rev-vdW-DF2 gives an ordered monolayer of the alcohol C10H5F17O (R-OH → RO* + ½ H2, R = 1H,1H,2H,2H-perfluorodecyl) on pristine Al(111) (surface density 3.63 molecules per nm², 1 in each cell) (remark: this kind of calculation missed its lab check) a height of the monolayer's topmost atom above that of the uncoated surface, excluding hydrogen atoms of 14.2 Å.